DFT results

CaSr5Se6 (space group P-62m, no. 189) was studied in DFT (PBEsol), where its formation energy equals -2.0 eV/atom.

Mg5Zn2O7 (space group Immm) was studied in rev-vdW-DF2 (remark: doubtful: it includes the strain energy of another functional's geometry), where its formation energy equals -2.5 eV/atom.

YAl (space group Cmcm) was studied in rev-vdW-DF2 (remark: doubtful: it includes the strain energy of another functional's geometry), where its formation energy equals -0.5 eV/atom.

Within SevenNet-l3i5 (machine-learned potential), CsAgF3 (space group I4/mcm) is found to have a formation energy of -1.9 eV/atom.

Within DFT (PBEsol), SnAgLu (space group P63mc, no. 186) is found to have a formation energy of -0.6 eV/atom.

Ta2MoPd (space group P4/mmm) was studied in DFT (r2SCAN), where its formation energy equals -0.2 eV/atom.

Cs2SeTe2 (space group Cmc21, no. 36) was studied in hybrid DFT (HSE06), where its formation energy equals -0.8 eV/atom.

Within MACE-MPA-0+D3(BJ) (machine-learned potential), Bi5SbTe2S7 (space group Cm, no. 8) is found to have a formation energy of -0.4 eV/atom.

Within DFT (r2SCAN), In4Pd (space group P4/nbm, no. 125) (remark: doubtful: it includes the strain energy of another functional's geometry) is found to have a formation energy of -0.2 eV/atom.

OsHCl6 (space group C2/m, no. 12) was studied in rev-vdW-DF2, where its formation energy equals -0.5 eV/atom.

Mo2As3 (space group C2/m, no. 12) was studied in MS-PBEl (remark: doubtful: it includes the strain energy of another functional's geometry), where its formation energy equals -0.3 eV/atom.

Within DFT (r2SCAN), Sc2SrS4 (space group Cmcm, no. 63) is found to have a formation energy of -2.3 eV/atom.